{"compound": "K2CuPu3O12", "space_group": "C2/m", "method": "DFT-r2SCAN", "magnetic moment [μB per atom]": 0.00}
{"compound": "Ca2Pt3AlGe4", "space_group": "P-4m2", "method": "DFT-r2SCAN", "width of hyperbolic range [eV]": 0.00, "mean interband ε2 from 800 to 2500 nm": 30}
{"compound": "YSn2Te4", "space_group": "Cmcm", "method": "r2SCAN+rVV10", "theoretical band gap [eV]": 0.00}
{"compound": "KIrS2", "space_group": "R-3m", "method": "r2SCAN shifted to the HSE06 gap", "refractive index at long wavelengths": 2.73, "electronic permittivity": 7.43, "refractive index at 589 nm": 2.99, "birefringence at long wavelengths": 0.530, "birefringence at 589 nm": 0.691, "onset of direct absorption at 1 per μm [eV]": 2.52}